Relaxed structures from a DFT study of CH2OH adsorbed on Ru(0001) precovered with 9.8 CO per nm²

They can include metastable forms and reference structures, such as a clean host or a free molecule. Learned potentials proposed many of the starting structures, and made any amorphous part.

A slab (C11H3O11Ru64), relaxed in rev-vdW-DF2 with the first 32 atoms held:
89
Lattice="10.8425 0 0 -5.4212 9.3898 0 0 0 22.5" pbc="T T F"
Ru 0 1.565 6
Ru 2.711 1.565 6
Ru 5.421 1.565 6
Ru 8.132 1.565 6
Ru -1.355 3.912 6
Ru 1.355 3.912 6
Ru 4.066 3.912 6
Ru 6.777 3.912 6
Ru -2.711 6.26 6
Ru 0 6.26 6
Ru 2.711 6.26 6
Ru 5.421 6.26 6
Ru -4.066 8.607 6
Ru -1.355 8.607 6
Ru 1.355 8.607 6
Ru 4.066 8.607 6
Ru 1.355 0.783 8.138
Ru 4.066 0.783 8.138
Ru 6.777 0.783 8.138
Ru 9.487 0.783 8.138
Ru 0 3.13 8.138
Ru 2.711 3.13 8.138
Ru 5.421 3.13 8.138
Ru 8.132 3.13 8.138
Ru -1.355 5.477 8.138
Ru 1.355 5.477 8.138
Ru 4.066 5.477 8.138
Ru 6.777 5.477 8.138
Ru -2.711 7.825 8.138
Ru 0 7.825 8.138
Ru 2.711 7.825 8.138
Ru 5.421 7.825 8.138
Ru 2.701 1.574 10.236
Ru 5.439 1.57 10.237
Ru -1.354 3.922 10.233
Ru 1.36 3.899 10.239
Ru 6.779 3.894 10.238
Ru -2.692 6.259 10.248
Ru -0.018 6.26 10.249
Ru 2.726 6.258 10.248
Ru 5.416 6.268 10.244
Ru -4.049 8.596 10.225
Ru -1.347 8.592 10.248
Ru 0.002 1.564 10.266
Ru 8.134 1.573 10.273
Ru 4.07 3.914 10.271
Ru 1.351 8.597 10.255
Ru 4.088 8.593 10.271
Ru 4.059 0.806 12.338
Ru 9.487 0.757 12.324
Ru 4.063 5.473 12.349
Ru 1.361 0.818 12.404
Ru 6.764 0.808 12.44
Ru 0.022 3.123 12.422
Ru 2.694 3.129 12.395
Ru 5.424 3.133 12.39
Ru 8.094 3.124 12.425
Ru -1.365 5.497 12.405
Ru 1.363 5.482 12.356
Ru 6.759 5.478 12.351
Ru -2.697 7.812 12.417
Ru -0.036 7.816 12.432
Ru 2.754 7.816 12.352
Ru 5.358 7.822 12.434
C 4.065 3.918 13.82
C -1.346 3.816 13.872
C -1.389 7.118 13.949
C -3.932 8.659 13.852
C 1.019 8.798 13.928
C 1.075 2.202 13.955
C 7.014 2.221 13.975
C 4.19 8.103 14.213
C 3.984 0.91 14.26
C 1.354 5.517 14.269
C 6.725 5.525 14.264
H 3.13 7.698 14.31
O 9.502 0.132 14.493
H 10.29 0.414 15.013
O 4.053 4.016 15.005
H 4.702 7.574 15.033
O -4.007 8.668 15.043
O 1.12 2.212 15.136
O 6.917 2.287 15.145
O -1.363 3.902 15.052
O -1.392 7.057 15.126
O 1.144 8.698 15.097
O 3.95 0.961 15.405
O 1.357 5.541 15.418
O 6.698 5.562 15.413

A slab (C11H3O11Ru64), relaxed in rev-vdW-DF2 with the first 32 atoms held:
89
Lattice="10.8425 0 0 -5.4212 9.3898 0 0 0 22.5" pbc="T T F"
Ru 0 1.565 6
Ru 2.711 1.565 6
Ru 5.421 1.565 6
Ru 8.132 1.565 6
Ru -1.355 3.912 6
Ru 1.355 3.912 6
Ru 4.066 3.912 6
Ru 6.777 3.912 6
Ru -2.711 6.26 6
Ru 0 6.26 6
Ru 2.711 6.26 6
Ru 5.421 6.26 6
Ru -4.066 8.607 6
Ru -1.355 8.607 6
Ru 1.355 8.607 6
Ru 4.066 8.607 6
Ru 1.355 0.783 8.138
Ru 4.066 0.783 8.138
Ru 6.777 0.783 8.138
Ru 9.487 0.783 8.138
Ru 0 3.13 8.138
Ru 2.711 3.13 8.138
Ru 5.421 3.13 8.138
Ru 8.132 3.13 8.138
Ru -1.355 5.477 8.138
Ru 1.355 5.477 8.138
Ru 4.066 5.477 8.138
Ru 6.777 5.477 8.138
Ru -2.711 7.825 8.138
Ru 0 7.825 8.138
Ru 2.711 7.825 8.138
Ru 5.421 7.825 8.138
Ru 2.698 1.578 10.249
Ru 5.445 1.577 10.246
Ru -1.354 3.928 10.229
Ru 1.367 3.901 10.238
Ru 4.07 3.901 10.249
Ru 6.773 3.897 10.237
Ru 2.717 6.273 10.249
Ru 5.427 6.277 10.248
Ru -4.053 8.599 10.225
Ru 0.001 1.564 10.262
Ru 8.138 1.573 10.27
Ru -2.698 6.256 10.252
Ru -0.01 6.259 10.255
Ru -1.345 8.602 10.252
Ru 1.353 8.598 10.252
Ru 4.088 8.588 10.28
Ru 9.491 0.757 12.323
Ru 2.682 3.118 12.344
Ru 5.44 3.124 12.337
Ru 1.36 0.82 12.395
Ru 4.064 0.842 12.362
Ru 6.766 0.808 12.429
Ru 0.019 3.13 12.417
Ru 8.099 3.129 12.424
Ru 4.062 5.433 12.378
Ru -1.365 5.495 12.387
Ru 1.355 5.482 12.368
Ru 6.769 5.478 12.366
Ru -2.697 7.821 12.423
Ru -0.035 7.822 12.437
Ru 2.752 7.822 12.36
Ru 5.362 7.827 12.437
C 1.127 2.271 13.927
C 6.994 2.26 13.948
C -1.353 3.745 13.874
C -3.901 8.693 13.857
C 1.027 8.814 13.926
C -1.389 7.255 13.96
C 4.043 4.801 14.179
C 4.196 8.116 14.214
C 4.016 1.084 14.264
C 1.226 5.555 14.272
C 6.85 5.563 14.273
H 3.137 7.714 14.322
O 9.518 0.146 14.494
H 10.323 0.416 14.993
H 4.719 7.588 15.026
O -3.99 8.724 15.048
O 1.227 2.31 15.106
O 6.837 2.35 15.112
O -1.362 3.882 15.05
O -1.388 7.15 15.132
O 1.152 8.727 15.097
O 4.033 4.493 15.296
O 3.997 1.207 15.407
O 1.164 5.593 15.42
O 6.887 5.622 15.421

A slab (C11H3O11Ru64), relaxed in rev-vdW-DF2 with the first 32 atoms held:
89
Lattice="10.8425 0 0 -5.4212 9.3898 0 0 0 22.5" pbc="T T F"
Ru 0 1.565 6
Ru 2.711 1.565 6
Ru 5.421 1.565 6
Ru 8.132 1.565 6
Ru -1.355 3.912 6
Ru 1.355 3.912 6
Ru 4.066 3.912 6
Ru 6.777 3.912 6
Ru -2.711 6.26 6
Ru 0 6.26 6
Ru 2.711 6.26 6
Ru 5.421 6.26 6
Ru -4.066 8.607 6
Ru -1.355 8.607 6
Ru 1.355 8.607 6
Ru 4.066 8.607 6
Ru 1.355 0.783 8.138
Ru 4.066 0.783 8.138
Ru 6.777 0.783 8.138
Ru 9.487 0.783 8.138
Ru 0 3.13 8.138
Ru 2.711 3.13 8.138
Ru 5.421 3.13 8.138
Ru 8.132 3.13 8.138
Ru -1.355 5.477 8.138
Ru 1.355 5.477 8.138
Ru 4.066 5.477 8.138
Ru 6.777 5.477 8.138
Ru -2.711 7.825 8.138
Ru 0 7.825 8.138
Ru 2.711 7.825 8.138
Ru 5.421 7.825 8.138
Ru 2.7 1.574 10.237
Ru 5.439 1.569 10.237
Ru -1.354 3.921 10.233
Ru 1.359 3.898 10.239
Ru 6.778 3.894 10.238
Ru -2.693 6.258 10.248
Ru -0.018 6.259 10.248
Ru 2.726 6.258 10.248
Ru 5.415 6.268 10.244
Ru -4.049 8.595 10.225
Ru -1.347 8.591 10.248
Ru 0.003 1.564 10.266
Ru 8.133 1.573 10.273
Ru 4.07 3.914 10.272
Ru 1.351 8.596 10.255
Ru 4.088 8.592 10.271
Ru 4.059 0.806 12.337
Ru 9.486 0.756 12.324
Ru 4.063 5.473 12.349
Ru 1.361 0.816 12.404
Ru 6.763 0.806 12.44
Ru 0.021 3.123 12.423
Ru 2.694 3.128 12.395
Ru 5.423 3.132 12.391
Ru 8.094 3.124 12.425
Ru -1.365 5.497 12.405
Ru 1.363 5.481 12.356
Ru 6.758 5.478 12.351
Ru -2.697 7.811 12.417
Ru -0.036 7.815 12.43
Ru 2.754 7.816 12.353
Ru 5.357 7.822 12.434
C 4.064 3.913 13.82
C -1.35 3.823 13.871
C -1.393 7.109 13.949
C -3.93 8.657 13.853
C 1.02 8.793 13.926
C 1.058 2.192 13.958
C 7.016 2.219 13.975
C 4.191 8.105 14.214
C 3.982 0.908 14.259
C 1.352 5.506 14.269
C 6.722 5.524 14.264
H 3.131 7.699 14.31
O 9.501 0.134 14.493
H 10.288 0.417 15.013
O 4.051 4.011 15.004
H 4.703 7.578 15.035
O -4.004 8.663 15.044
O 1.099 2.197 15.14
O 6.92 2.284 15.145
O -1.368 3.906 15.052
O -1.393 7.051 15.125
O 1.144 8.691 15.095
O 3.948 0.959 15.405
O 1.353 5.523 15.418
O 6.694 5.56 15.413

A slab (C11H3O11Ru64), relaxed in rev-vdW-DF2 with the first 32 atoms held:
89
Lattice="10.8425 0 0 -5.4212 9.3898 0 0 0 22.5" pbc="T T F"
Ru 0 1.565 6
Ru 2.711 1.565 6
Ru 5.421 1.565 6
Ru 8.132 1.565 6
Ru -1.355 3.912 6
Ru 1.355 3.912 6
Ru 4.066 3.912 6
Ru 6.777 3.912 6
Ru -2.711 6.26 6
Ru 0 6.26 6
Ru 2.711 6.26 6
Ru 5.421 6.26 6
Ru -4.066 8.607 6
Ru -1.355 8.607 6
Ru 1.355 8.607 6
Ru 4.066 8.607 6
Ru 1.355 0.783 8.138
Ru 4.066 0.783 8.138
Ru 6.777 0.783 8.138
Ru 9.487 0.783 8.138
Ru 0 3.13 8.138
Ru 2.711 3.13 8.138
Ru 5.421 3.13 8.138
Ru 8.132 3.13 8.138
Ru -1.355 5.477 8.138
Ru 1.355 5.477 8.138
Ru 4.066 5.477 8.138
Ru 6.777 5.477 8.138
Ru -2.711 7.825 8.138
Ru 0 7.825 8.138
Ru 2.711 7.825 8.138
Ru 5.421 7.825 8.138
Ru 2.714 1.556 10.213
Ru 8.14 1.555 10.228
Ru 4.068 3.916 10.247
Ru 6.795 3.924 10.246
Ru -2.712 6.242 10.23
Ru 5.427 6.264 10.229
Ru -4.072 8.604 10.24
Ru 4.086 8.602 10.242
Ru 5.43 1.55 10.259
Ru 0.007 1.565 10.278
Ru -1.365 3.915 10.271
Ru 1.381 3.909 10.261
Ru 2.723 6.245 10.256
Ru -0.008 6.257 10.252
Ru -1.338 8.608 10.254
Ru 1.353 8.614 10.262
Ru 0.022 3.155 12.317
Ru 1.325 5.499 12.338
Ru 0.009 7.859 12.348
Ru 1.35 0.755 12.416
Ru 4.08 0.771 12.416
Ru 6.768 0.761 12.384
Ru 9.514 0.764 12.429
Ru 5.441 3.105 12.359
Ru 8.13 3.15 12.434
Ru 2.734 3.15 12.4
Ru -1.281 5.454 12.426
Ru 4.061 5.457 12.43
Ru 6.809 5.462 12.412
Ru -2.693 7.8 12.356
Ru 2.708 7.821 12.372
Ru 5.434 7.84 12.387
C 2.627 1.584 13.87
C 8.384 1.683 13.909
C 3.033 4.508 13.941
C 5.418 6.214 13.868
C -0.102 9.364 13.894
C 0.021 0.208 13.953
C 7.89 4.543 13.96
C -0.119 5.134 14.222
C 5.457 2.978 14.279
C -2.672 7.723 14.266
C 2.694 7.8 14.283
H 0.899 5.591 14.379
O -0.043 3.701 14.473
H 0.76 3.49 15.004
H -0.73 5.623 14.998
O 5.431 6.307 15.047
O 0.027 0.113 15.127
O 2.635 1.599 15.058
O 8.235 1.596 15.076
O 2.855 4.556 15.112
O 7.953 4.614 15.134
O -0.015 9.256 15.068
O 5.456 2.907 15.424
O -2.651 7.686 15.415
O 2.678 7.775 15.432

A slab (C11H3O11Ru64), relaxed in rev-vdW-DF2 with the first 32 atoms held:
89
Lattice="10.8425 0 0 -5.4212 9.3898 0 0 0 22.5" pbc="T T F"
Ru 0 1.565 6
Ru 2.711 1.565 6
Ru 5.421 1.565 6
Ru 8.132 1.565 6
Ru -1.355 3.912 6
Ru 1.355 3.912 6
Ru 4.066 3.912 6
Ru 6.777 3.912 6
Ru -2.711 6.26 6
Ru 0 6.26 6
Ru 2.711 6.26 6
Ru 5.421 6.26 6
Ru -4.066 8.607 6
Ru -1.355 8.607 6
Ru 1.355 8.607 6
Ru 4.066 8.607 6
Ru 1.355 0.783 8.138
Ru 4.066 0.783 8.138
Ru 6.777 0.783 8.138
Ru 9.487 0.783 8.138
Ru 0 3.13 8.138
Ru 2.711 3.13 8.138
Ru 5.421 3.13 8.138
Ru 8.132 3.13 8.138
Ru -1.355 5.477 8.138
Ru 1.355 5.477 8.138
Ru 4.066 5.477 8.138
Ru 6.777 5.477 8.138
Ru -2.711 7.825 8.138
Ru 0 7.825 8.138
Ru 2.711 7.825 8.138
Ru 5.421 7.825 8.138
Ru 5.431 1.565 10.246
Ru 4.064 3.902 10.243
Ru 6.791 3.928 10.229
Ru 5.434 6.248 10.241
Ru -2.708 6.253 10.246
Ru 0.006 6.269 10.239
Ru 2.708 6.267 10.236
Ru -4.054 8.616 10.248
Ru -1.349 8.601 10.23
Ru 4.063 8.603 10.232
Ru 0.003 1.558 10.266
Ru 2.714 1.562 10.266
Ru 8.138 1.562 10.264
Ru -1.339 3.904 10.268
Ru 1.366 3.9 10.255
Ru 1.36 8.593 10.302
Ru 2.732 3.141 12.32
Ru 4.055 0.82 12.424
Ru 6.762 0.775 12.37
Ru 9.472 0.797 12.407
Ru 1.34 0.857 12.379
Ru 0.038 3.113 12.353
Ru 5.402 3.119 12.404
Ru 8.126 3.12 12.428
Ru -1.357 5.49 12.389
Ru 1.362 5.482 12.388
Ru 4.062 5.487 12.369
Ru 6.781 5.489 12.371
Ru -2.728 7.827 12.43
Ru -0.008 7.822 12.393
Ru 2.7 7.813 12.429
Ru 5.436 7.822 12.399
C 1.32 8.552 13.831
C 4.288 2.265 13.92
C 6.73 3.876 13.856
C -4.087 7.326 13.943
C 4.23 8.582 13.87
C -1.726 8.839 13.938
C 8.633 1.84 13.977
C 1.361 5.442 14.27
C -1.519 5.483 14.289
C 4.195 5.509 14.276
C 1.109 1.384 14.445
O 0.389 2.653 14.494
H 0.488 0.634 14.949
H 2.071 1.491 14.956
O 6.722 3.996 15.033
O 1.269 8.669 15.009
O 8.518 1.789 15.143
O 4.096 2.4 15.08
H 0.858 3.299 15.06
O -4.093 7.218 15.115
O 4.153 8.554 15.051
O -1.637 8.784 15.111
O 1.347 5.355 15.427
O -1.611 5.476 15.435
O 4.283 5.524 15.421
